{"compound": "wurtzite AlP", "space_group": "P63mc", "method": "r2SCAN", "density [g/cm^3]": 2.34, "decomposition energy ΔE_d (compound minus competing phases) [meV per atom]": 5, "cohesive energy of the solid [eV/atom]": 4.24, "measured": "AlP (cubic, F-43m): density 2.4 g/cm³ (300 K); AlP (sphalerite, F-43m): cohesive energy 4.0513 eV per atom (heat of atomization from formation and evaporation heats)"}
{"compound": "Ag7AlHg4MoSe8Sn3Te8", "space_group": "#1", "method": "r2SCAN+rVV10", "density [g/cm^3]": 6.56, "decomposition energy ΔE_d (compound minus competing phases) [meV per atom]": 145, "cohesive energy of the solid [eV/atom]": 2.90, "DOS at E_F [per eV per atom]": 0.04}
{"compound": "TlIn5Hf2(BO3)8", "space_group": "R-3", "method": "r2SCAN", "density [g/cm^3]": 5.89, "decomposition energy ΔE_d (compound minus competing phases) [meV per atom]": 25, "cohesive energy of the solid [eV/atom]": 6.11}
{"compound": "B2 RuV", "method": "r2SCAN", "density [g/cm^3]": 9.38, "decomposition energy ΔE_d (compound minus competing phases) [meV per atom]": 16, "cohesive energy of the solid [eV/atom]": 5.80, "DOS at E_F [per eV per atom]": 0.97}